{"formula": "tetragonal CrO4Zr", "sg": "I41md", "xc": "r²SCAN", "mean atomic volume [Å^3/atom]": 11.1}
{"formula": "monoclinic Fe2GaO6Rb3", "sg": "P21", "xc": "HSE", "mean atomic volume [Å^3/atom]": 17.1}